Simulation summary

Formula; Case; Functional; Remark; Upper-bound log10 k(p→∞) at 200 °C, with k in s⁻¹; Upper-bound log10 k(p→∞) at 300 °C, with k in s⁻¹; Upper-bound log10 k(p→∞) at 400 °C, with k in s⁻¹
gas-phase reaction SnF4(NHMe2) → SnF4 + HNMe2; -; a collision-limit estimate on ωB97M(2)//PBE0-D3(BJ); not checked against measurements; 2.9; 5.6; 7.4
gas-phase reaction [InEtCl2]2 → 2 InEtCl2; -; a collision-limit estimate on CCSD(T)//PBE0-D3(BJ); not checked against measurements; 4.6; 7.3; 9.2
gas-phase reaction LaCp2(NH2) → LaCp2 + NH2; -; a collision-limit estimate on CCSD(T)//PBE0-D3(BJ); "not checked against measurements; a large T1 diagnostic"; -27.4; -19.8; -14.4
gas-phase reaction Ti(OMe)3(OtBu) → Ti(OMe)2(OtBu) + OMe; -; a collision-limit estimate on ωB97M-V//PBE0-D3(BJ); "not checked against measurements; unsure, as CCSD(T) disagrees"; -21.5; -14.3; -9.2
gas-phase reaction V(NtBu)(NEtMe)3 → V(NtBu)(NEtMe)2 + NEtMe; -; a collision-limit estimate on ωB97M-V//PBE0-D3(BJ); not checked against measurements; -8.6; -3.4; 0.2
the gas-phase reaction Ga(iPr-fmd)3 → Ga(iPr-fmd)2 + iPr-fmd; iPr-fmd: N,N'-diisopropylformamidinato; a collision-limit estimate on PBE0-D3(BJ); not checked against measurements; -15.9; -9.2; -4.5
the gas-phase reaction Si(NMe2)3(OSiH3) → Si(NMe2)2(OSiH3) + NMe2; -; a collision-limit estimate on ωB97M-V//PBE0-D3(BJ); not checked against measurements; -26.9; -18.7; -12.9
the gas-phase reaction Si(OMe)3(OSiH3) → Si(OMe)2(OSiH3) + OMe; -; a collision-limit estimate on PBE0-D3(BJ); not checked against measurements; -34.2; -24.8; -18.2
the gas-phase reaction SnMe3Et → SnMe3 + Et; -; a collision-limit estimate on CCSD(T)//PBE0-D3(BJ); not checked against measurements; -11.3; -5.9; -2.2
gas-phase reaction MoCl5(NH3) → MoCl5 + NH3; -; a collision-limit estimate on ωB97M(2)//PBE0-D3(BJ); not checked against measurements; 6.1; 8.2; 9.6
gas-phase reaction [Mg(NEtMe)2]2 → 2 Mg(NEtMe)2; -; a collision-limit estimate on r2SCAN-D4//PBE0-D3(BJ); not checked against measurements; -6.9; -2.1; 1.2
gas-phase reaction Si(NHMe)(NMe2)3 → Si(NMe2)3 + NHMe; -; a collision-limit estimate on PBE0-D3(BJ); not checked against measurements; -25.4; -17.5; -11.9
gas-phase reaction TeMeCl → TeMe + Cl; -; a collision-limit estimate on PBE0-D3(BJ); "not checked against measurements; spin-orbit coupling is treated only roughly"; -13.0; -8.0; -4.4
gas-phase reaction TiF(NMe2)3 → TiF(NMe2)2 + NMe2; -; a collision-limit estimate on CCSD(T)//PBE0-D3(BJ); not checked against measurements; -17.5; -10.9; -6.3
gas-phase reaction GeMe3(OSiH3) → GeMe3 + OSiH3; -; a collision-limit estimate on CCSD(T)//PBE0-D3(BJ); not checked against measurements; -34.3; -25.1; -18.6
gas-phase reaction [GaMe2(OiPr)]2 → 2 GaMe2(OiPr); -; a collision-limit estimate on ωB97M(2)//PBE0-D3(BJ); not checked against measurements; -0.1; 3.5; 6.1